Ag₄AuRu₃S₈O₃₂ [P1̄], (101) surface
functional: r²SCAN
surface energy σ: 0.44 J m⁻²

Mn2Fe3As4 [P42/m]
functional: r²SCAN
V/N: 15.7 A^3/atom

CuBC4N4 [P-43m]
functional: r2SCAN+rVV10
bulk modulus K: 71 GPa

Y₄ON₃ [Pm3̄m]
functional: r²SCAN
shear elastic modulus: 125 GPa
E: 301 GPa

Fe3C-type Pt₃Si
functional: GGA-PBEsol
ρ: 17.44 g cm⁻³
energy relative to competing phases: 35 meV atom⁻¹
D(EF): 0.18 per eV per atom
observed: density = 17.19 g/cm³ (β, CFe3 type)

Ni4Al3Ge [Im-3m]
functional: r²SCAN
enthalpy of formation: -0.52 eV atom⁻¹

Y₇N₆F₂ [R3̄m]
functional: r2SCAN+rVV10
enthalpy of formation: -2.44 eV atom⁻¹

MoBi₁₂O₂₀ [I23]
functional: GGA-PBEsol
V/N: 16.4 A^3/atom

Zn₂BiBa₃KGe₃O₁₄ [P2₁]
functional: r²SCAN
ρ: 5.07 g cm⁻³
energy relative to competing phases: 51 meV atom⁻¹

AlPbSbO₆ [P312]
functional: r2SCAN+rVV10
shear elastic modulus: 37 GPa
E: 94 GPa

CdPb₂S₃ [P3m1]
functional: HSE
calculated bandgap energy: 1.48 eV

La₃PbSb₄Se₄S₈ [P1]
functional: r2SCAN+rVV10
V/N: 24.9 A^3/atom

Zn₄Ni₇Te₂ [P4mm]
functional: r²SCAN
shear elastic modulus: 50 GPa
E: 131 GPa

NbHf₃RbN₅ [R3m]
functional: r²SCAN
enthalpy of formation: -1.48 eV atom⁻¹

In₃AgSb₂Te₂ [P4̄m2]
functional: r2SCAN+rVV10
V/N: 34.1 A^3/atom

pyrochlore Nb₂Hg₂O₇
functional: HSE
calculated Eg^dir: 2.63 eV